Calculated properties

formula  space group  system  functional  remark  result
SrCa2Zn2Si2 (strontium calcium zinc silicide)  R-3m, no. 166  neutral V_Zn, 28-atom simulation cell  DFT-HSE06  -  N(E) within ~0.4 eV of EF 0.378 states/eV per atom
Mo3Cr intermetallic  P4/mmm, no. 123  (110) surface, 4.3 Å thick film  PET-OMat-S (machine-learned potential)  -  surface energy γ 2.6 J/m²
TiRhPtZn intermetallic  I-4m2, no. 119  (100) surface, 4.0 Å thick film  DFT-r2SCAN  -  mean distance to the closest neighbouring atom 2.557 angstrom; slab thickness between the outermost nuclei 2.484 angstrom; separation of the closest pair of atoms 2.495 angstrom
wurtzite-stannite HgCu2SiS4  -  Zr_Hg, substituted fraction x = 1/4  HSE03  -  theoretical largest energy gap near the Fermi level 0.861 eV; theoretical energy gap between occupied and unoccupied states 0.861 eV
NaRhF6 (sodium rhodium fluoride)  Fm-3m, no. 225  (001) surface, 12.5 Å thick film  DFT-HSE06  -  net spin moment 0.2 μ_B/atom
Y2RuIn3 intermetallic  P63/mmc, no. 194  (10-10) surface, 10.0 Å thick film  DFT-PBEsol  -  N(E) within ~0.2 eV of EF 0.775 states/eV per atom
VNi2Zn intermetallic  P4/mmm, no. 123  -  DFT (LDA)  doubtful: it includes the strain energy of another functional's geometry  heat of formation -0.3 eV/atom
TiNi2 intermetallic  P63/mmc, no. 194  -  DFT-r2SCAN  -  N(E) within ~0.4 eV of EF 1.282 states/eV per atom